Computed values

HISS predicts that ordered Ag7Sn0.5Ge0.5 (space group Amm2, #38) has a density of states within about 0.4 eV of the Fermi energy of 0.246 states/eV per atom.
optB88-vdW predicts that I substituting for Te (next to 1 Mo and 2 Ta) in TaMo3Se6Te2 (space group P1) (1 in 4) has a density of states within about 0.4 eV of the Fermi energy of 0.242 states/eV per atom.
DFT (r2SCAN) predicts that Zr4SnSiGe2 (space group Cm) has an enthalpy of formation of -0.8 eV atom⁻¹.
TM predicts that Ag substituting for Rh in Rh6B2Sn3Bi2 (space group P-62m) (1 in 12) (remark: doubtful: it includes the strain energy of another functional's geometry) has a substitutional energy of 1.8 eV.
PET-OMat-S (machine-learned potential) gives MgZnIn (space group P-6m2) a Hill-averaged shear modulus GH of 8.35 GPa, a Hill-averaged Young's modulus of 23.74 GPa, a C11 of 71.61 GPa, a C12 of 62.51 GPa, a C13 of 33.23 GPa and a C33 of 62.90 GPa.
HSEsol gives an As atom occupying a Sb lattice site in CsCaSbBr6 (space group P312, #149) (16.7% As doping) a theoretical maximum gap around the Fermi energy of 3.795 eV and a theoretical energy separation between the highest filled and lowest empty states of 3.795 eV.
r2SCAN+D4 gives CuBi3O6(110) (space group P2/m, #10) (9.5 Å thick layer) a valence band maximum below the vacuum level of 5.4 eV.
DFT (r2SCAN) gives TiNiGa(10-10) (space group P-62m, #189) (17.4 Å thick layer) a surface energy per unit area of 2.4 J/m2.
r2SCAN+D3(BJ)-ATM gives B substituting for Ge (site 1 of 6) in SnGe11 (space group P-4m2) (1 in 44) a theoretical energy separation between the highest filled and lowest empty states of 0.000 eV.
DFT (r2SCAN) gives a Co atom occupying a Ni lattice site in Mn2Rh9Ni (space group P4/mmm, #123) (substituted fraction x = 1/4) (remark: doubtful) a density of states within about 0.4 eV of the Fermi energy of 1.222 states/eV per atom, a spin polarization near the Fermi level of 34.32 %, a net μ_spin per cell of 23.07 Bohr magnetons and a maximum site-projected spin moment of 3.823 Bohr magnetons.
DFT (PBEsol) gives Mg4RhNi (space group I422) an average volume per atom of 17 A^3/atom.
DFT (r2SCAN) gives MgLaPt2Al2(11-20) (space group P-3m1, #164) (8.8 Å thick layer) a mean NN distance of 2.635 angstrom, a distance between the top and bottom atomic planes of the slab of 6.745 angstrom and a minimum atomic pair distance r_min of 2.416 angstrom.
DFT (PBEsol) gives MgZnAgF5 (space group Cmc2_1, #36) an incompressibility of 74 GPa.
r2SCAN+rVV10 gives CrMn3Te8 (space group R-3m, #166) a density of states within about 0.4 eV of the Fermi energy of 0.372 states/eV per atom, a spin polarization near the Fermi level of 51.43 % and a maximum site-projected spin moment of 3.603 Bohr magnetons.
MACE-MPA-0+D3(BJ) (machine-learned potential) gives KAg3ZrSe2S2 (space group Cmm2, #35) a frequency of the highest optical mode at Γ in the computed cell of 378.2 cm⁻¹ and a ΔH_mix relative to KAg3ZrSe4 (P-43m) and KAg3ZrS4 (P-43m) of -26.29 meV/atom.
PET-OMAD-S (machine-learned potential) predicts that Ca2YAu3 (space group Cmmm, #65) has a Hill-averaged shear modulus GH of 27.67 GPa, a Hill-averaged Young's modulus of 72.38 GPa, an isotropic Poisson ratio (VRH) of 0.308, a vL (polycrystal) of 3.272 km/s, a transverse sound velocity vt of the polycrystalline aggregate of 1.724 km/s and a ΘD (elastic) of 203.0 K.
DFT (r2SCAN) gives a Pb atom occupying a Ga lattice site in ordered Mg7In0.5Ga0.5 (space group P4/mmm, #123) (substituted fraction x = 1/4) a cell length a of 6.303 angstrom, a c of 8.923 angstrom, an average nearest-neighbor distance at the 12-coordinate dopant site of 3.183 angstrom and a relative change in volume per atom of 0.912 %.
rVV10 gives Sn substituting for Pt in PtTe (space group R-3m) (1 in 14) a substitutional energy of 0.7 eV.
hybrid DFT (HSE06) predicts that CoCuAl2(110) (space group Fm-3m, #225) (10.2 Å thick layer) has a vacuum work function of 4.8 eV.
DFT (LDA) gives ordered Sn0.5Ge0.5(001) (space group Pmma, #51) (H-terminated 18.5 Å slab) a vacuum work function of 4.4 eV.
HSE12s gives a neutral vacant Ga site (next to 1 N) in Ga5NAs4 (space group Imm2, #44) (30-atom simulation cell) a density of states within about 0.4 eV of the Fermi energy of 0.212 states/eV per atom.
hybrid DFT (HSE06) gives a neutral vacant Sb site (next to 2 Al and 2 Ga) in ordered Ga0.5Al0.5Sb (space group P-4m2, #115) (48-atom simulation cell) a theoretical energy separation between the highest filled and lowest empty states of 0.000 eV.
PET-OMat-S (machine-learned potential) gives YCu4Al2(101) (space group I4/mmm, #139) (4.0 Å thick layer) a surface energy per unit area of 1.4 J/m2.
DFT (PBEsol) gives ZrSb(010) (space group Cmcm, #63) (10.4 Å thick layer) a vacuum work function of 4.5 eV.
r2SCAN+D3(BJ)-ATM predicts that a two-dimensional (2D) nanosheet of Hf2ZrTaS8 (space group C2/m, #12) (1L) has a density of states within about 0.2 eV of the Fermi energy of 0.397 states/eV per atom.
DFT (r2SCAN) predicts that an Au atom occupying an Ag lattice site in AgSnBi (space group F-43m, #216) (12.5% Au doping) has a density of states within about 0.4 eV of the Fermi energy of 0.371 states/eV per atom.
r2SCAN+D3(BJ) gives HfZr2S2Te4 (space group Cm, #8) a ρ_calc of 6.056 g/cm³, a mean NN distance of 2.700 angstrom, a cell length a of 14.79 angstrom, a cell length b of 3.863 angstrom, a c of 9.417 angstrom and a lattice angle β of the conventional cell of 107.6 deg.
r2SCAN+SOC predicts that Y6AsS5 (space group C2/m, #12) has an average volume per atom of 22 A^3/atom.
DFT (r2SCAN) predicts that ordered Sr2Al2.5Ga0.5 (space group Amm2, #38) has a density of states within about 0.4 eV of the Fermi energy of 0.584 states/eV per atom, a Hill-averaged shear modulus GH of 25.93 GPa, a Hill-averaged Young's modulus of 63.06 GPa, an isotropic Poisson ratio (VRH) of 0.216, a vL (polycrystal) of 4.829 km/s and a transverse sound velocity vt of the polycrystalline aggregate of 2.906 km/s.
PET-OMat-S (machine-learned potential) gives UPtIn(10-10) (space group P-62m, #189) (6.3 Å thick layer) a surface energy per unit area of 1.2 J/m2.
TM gives NbW2MoS8 (space group P1, #1) a density of states within about 0.4 eV of the Fermi energy of 0.283 states/eV per atom.
DFT (PBEsol) gives Cu2CdSiTe3S (space group Pc, #7) an average volume per atom of 25 A^3/atom.